DFT results

- SiH2I2 adsorbed on Si-terminated PtSi(011) (axes b < a < c) precovered with 3.8 CH2CHCH2 per nm², A = 1.58 nm²: RPBE//rev-vdW-DF2 (remark: the same calculation in rev-vdW-DF2 missed its lab check on clean surfaces; it binds differently on the clean surface) ΔΔE_ads vs. clean surface (positive = weaker binding) 0.24 eV
- NH2NH adsorbed on Ru(0001) precovered with 1.9 chd per nm², 1.59 nm² cell, chd: 1,3-cyclohexadiene: RPBE//rev-vdW-DF2 (remark: the same calculation in rev-vdW-DF2 missed its lab check on clean surfaces; the clean surface's cell may differ in width) ΔΔE_ads vs. clean surface (positive = weaker binding) 0.45 eV
- Mo(N(CH3)2)4 adsorbed on Mo(110) precovered with 3.4 N(CH3)2 per nm², A = 1.75 nm²: rev-vdW-DF2 (remark: this method missed its lab check on clean surfaces; an adsorbed state may be short-lived) ΔΔE_ads vs. clean surface (positive = weaker binding) 3.14 eV
- Rh(cyclo[CCHCHCHCH])(CO)2 adsorbed on Rh(111) precovered with 5.7 CO per nm², A = 1.57 nm²: r2SCAN+rVV10//rev-vdW-DF2 (remark: the same calculation in rev-vdW-DF2 missed its lab check on clean surfaces; a ligand is bound by another atom than usual; the slab's lower magnetic state isn't used) ΔΔE_ads vs. clean surface (positive = weaker binding) 0.14 eV
- Cu(acac)2 adsorbed on Al-terminated θ-CuAl2(001) precovered with 5.5 CH3 per nm², 1.83 nm² cell, acac: acetylacetonate: rev-vdW-DF2 (remark: this method missed its lab check on clean surfaces; a bond is so stretched that an adsorbate may be little more than its pieces; the layer rearranges into a higher form than its reference, and a lower one may exist; it may split as it lands) ΔΔE_ads vs. clean surface (positive = weaker binding) 1.00 eV
- Ir(EtCp)(cod) adsorbed on Ir(111) precovered with 1.2 (EtCp) per nm², 1.61 nm² cell, cod: 1,5-cyclooctadiene: rev-vdW-DF2 (remark: this method missed its lab check on clean surfaces; it binds differently on the clean surface) ΔΔE_ads vs. clean surface (positive = weaker binding) 0.01 eV
- SiH3SiHSiH3 adsorbed on Si-terminated CoSi2(111) precovered with 6.3 CH2CHCH2 per nm², 1.12 nm² cell: r2SCAN+rVV10//rev-vdW-DF2 (remark: the same calculation in rev-vdW-DF2 missed its lab check on clean surfaces; the surface itself rearranges; an adsorbed state may be short-lived; a bond is so stretched that an adsorbate may be little more than its pieces; the search may have missed a lower arrangement of the layer; it binds differently on the clean surface) ΔΔE_ads vs. clean surface (positive = weaker binding) 3.01 eV
- CO(ads) on Si-terminated t-MoSi2(112) (Cl precoverage = 2.4 nm⁻²), A = 1.65 nm²: r2SCAN+rVV10//rev-vdW-DF2 (remark: the same calculation in rev-vdW-DF2 missed its lab check on clean surfaces; the clean surface's cell may differ in width) ΔΔE_ads vs. clean surface (positive = weaker binding) -0.42 eV
- CH3 adsorbed on Al/Ni-terminated NiAl(110) precovered with 2.4 (Cp) per nm², 1.64 nm² cell: RPBE//rev-vdW-DF2 (remark: the same calculation in rev-vdW-DF2 missed its lab check on clean surfaces; the search may have missed a lower arrangement of the layer; the clean surface's cell may differ in width) ΔΔE_ads vs. clean surface (positive = weaker binding) 0.24 eV
- SiH2Cl2 adsorbed on the Co/Si-terminated (100) surface of CoSi precovered with Co at 20.5 nm⁻², A = 1.17 nm²: RPBE//rev-vdW-DF2 (remark: the same calculation in rev-vdW-DF2 missed its lab check on clean surfaces; it may split as it lands; an adsorbed state may be short-lived; it binds differently on the clean surface) ΔΔE_ads vs. clean surface (positive = weaker binding) 1.03 eV
- SiH2I2 adsorbed on Ni/Si-terminated NiSi(111) precovered with 2.6 Si per nm², 1.16 nm² cell: r2SCAN+rVV10//rev-vdW-DF2 (remark: the same calculation in rev-vdW-DF2 missed its lab check on clean surfaces; an adsorbed state may be short-lived; it binds differently on the clean surface) ΔΔE_ads vs. clean surface (positive = weaker binding) 0.12 eV